Computed values

Formula; Symmetry; Method; Remark; Result
C12H8AgF6N6P; P-1; r²SCAN+rVV10; -; "single-crystal elastic constant C11 26.9 GPa; single-crystal elastic constant C12 19.7 GPa; single-crystal elastic constant C13 12.6 GPa; single-crystal elastic constant C22 27.4 GPa; single-crystal elastic constant C23 10.1 GPa; single-crystal elastic constant C33 23.9 GPa"
Na₂MgO₂; P2₁/c; DFT-r2SCAN; -; "hole mass along an axis tilted 2° from [101] 2.5 m0; hole mass along an axis tilted 20° from [101̄] 13 m0; mh* along b 18 m0"
Sr₂CaRhO₆; P2₁/c; DFT-r2SCAN; -; "effective hole mass along a direction tilted 10° from the normal to the b–c plane 5.5 m0; mh* along b 5.7 m0; hole effective mass mh* at 10° from [001] 9.7 m0"
MnPd₄Al₃; R3̄m; DFT-r2SCAN; -; "⟨V_Bader⟩(Mn) 11.0 Å³; ⟨V_Bader⟩(Pd) 20.9 Å³; ⟨V_Bader⟩(Al) 6.9 Å³"
V4Mo3Rh; Pmmm; DFT-r2SCAN; -; "spectral width of the indefinite-permittivity range 0.00 eV; average interband contribution to Im(ε) in the 800–2500 nm range 71"
KAgUTe3; Cmcm; r²SCAN+rVV10; -; "mean atoms-in-molecules (AIM) charge on K 0.81 e; mean atoms-in-molecules (AIM) charge on Ag -0.01 e; mean atoms-in-molecules (AIM) charge on U 1.78 e; mean atoms-in-molecules (AIM) charge on Te -0.86 e"
NiPdF₅; P1̄; r²SCAN+U; -; "modulus of elasticity in shear 20.8 GPa; Young's modulus 53.0 GPa; Poisson ratio 0.28; mass density 4.63 g/cc; K 31.0 GPa; AU 3.2"
Cs3Sm(PO4)2; P-3m1; r²SCAN shifted to the HSE06 gap; -; "no(589 nm) 1.70; refractive index for 589 nm light polarised parallel to the c-axis 1.67"
BaMg₂Zn; R3m; DFT-r2SCAN; -; "wavelength of the dip in reflectivity 610 nm; R at the reflectance dip 48 %"
Zr₆PdSn₂; P6̄2m; DFT-r2SCAN; -; "optical reflectivity R at 450 nm 45 %; optical reflectivity R at 550 nm 51 %; optical reflectivity R at 633 nm 54 %; optical reflectivity R at 650 nm 54 %"
Sr₂NiPdO₅; Cmc2₁; r²SCAN+U; -; atomic volume 13.3 A^3/atom
Ba₅PtAu₂O; Cmc2₁; DFT-r2SCAN; -; "bare plasma frequency ωpl 1.57 eV; root-mean-square Fermi velocity 2.59 ×10⁵ m/s; ρ0λ product 54.7 ×10⁻¹⁶ Ω m²; min. plasma freq. 1.50 eV; ωp,max 1.61 eV; ρλ along the most favorable axis 48.4 ×10⁻¹⁶ Ω m²"
Fe₃Ni₃Ga₂; Pmmm; DFT-r2SCAN; -; "closest Ni–Ga contact distance 2.47 Å; first-neighbor distance r(Fe–Fe) 2.50 Å; closest Fe–Ni contact distance 2.53 Å"
Fe2Ni6Ga; C2/m; DFT-r2SCAN; -; magnetic moment per atom 1.06 μB/atom
LaAgZn; Imm2; DFT-r2SCAN; metallic, and in good metals electrons carry most of the heat; "bulk-to-shear modulus ratio 3.52; longitudinal speed of sound 3.35 km/s; S-wave velocity VS 1.52 km/s; Debye velocity 1.71 km/s; characteristic Debye temperature Θ 179 K; minimum lattice contribution to the thermal conductivity 0.44 W/m·K"
NiSbS; Pmn2₁; DFT-r2SCAN; -; "magnetic moment at the Ni site 0.43 μB; magnetic moment at the S site 0.07 μB"
C9H7AgBF4N7; P21/m; r²SCAN+rVV10; -; "closest C–H contact distance 1.08 Å; closest C–N contact distance 1.32 Å; first-neighbor distance r(N–N) 1.36 Å; closest B–F contact distance 1.39 Å; closest Ag–N contact distance 2.29 Å"
MgTa₂Co₂; P4/mbm; DFT-r2SCAN; -; "N(EF) with SOC 0.36 per eV per atom; cohesive energy including spin-orbit coupling 5.23 eV atom⁻¹"
Li₂Mn(AsO₄)(CO₃); P2₁/m; r²SCAN+U; -; magnetic moment per atom 0.00 μB/atom
BaPt₆Ga₁₂; R3̄m; DFT-r2SCAN; -; "Ga 4p orbital occupancy per atom 2.1; normalized first moment of the occupied Ga 4p projected density of states about EF -4.34 eV"
Nb4AlSnC2; P-6m2; DFT-r2SCAN; -; "mean atoms-in-molecules (AIM) charge on Nb 1.17 e; mean atoms-in-molecules (AIM) charge on Al -0.31 e; mean atoms-in-molecules (AIM) charge on Sn -0.64 e; mean atoms-in-molecules (AIM) charge on C -1.86 e"
Eu₃P₃N₇; P2/c; DFT-r2SCAN; -; "me* (DOS) 0.88 m0; effective density of states in the conduction band at room temperature 2.1e+19 cm⁻³; energy difference from the first conduction band to the next with the same spin 0.22 eV; absolute energy difference between the majority- and minority-spin conduction band edges 0.62 eV; effective mass of holes 32 m0; DOS effective mass m*_DOS (holes) 17 m0"
Hf₄W₂Al₃C₃; C2/c; DFT-r2SCAN; -; "bare plasma frequency ωpl 2.67 eV; root-mean-square Fermi velocity 3.79 ×10⁵ m/s; ρ0λ product 28.4 ×10⁻¹⁶ Ω m²; min. plasma freq. 1.89 eV; ωp,max 3.24 eV; ρλ along the most favorable axis 20.1 ×10⁻¹⁶ Ω m²"
CsTl₃Se₂; C2/m; r²SCAN+rVV10; -; "⟨V_Bader⟩(Cs) 38.0 Å³; ⟨V_Bader⟩(Tl) 33.0 Å³; ⟨V_Bader⟩(Se) 35.8 Å³"